Calculated properties

R-Nb₂O₅ (space group C2/m, No. 12), conduction-band electrons / PBEsol on HSE06 bands (remark: Along at least one direction, the mobility isn't converged; The power factor isn't converged with the carriers' mesh of wavevectors) / effective DOS at 300 K: 1.7 ×10¹⁹ per cm³ / calculated Seebeck coefficient S at 300 K and 1 × 10¹⁸ cm⁻³: -410 μV K⁻¹ / modeled maximum power factor at 300 K: 8.8 μW/(cm K²) / high-frequency dielectric constant ε∞: 4.40 / static relative permittivity: 20.7 / energy of the highest-frequency phonon mode: 125 meV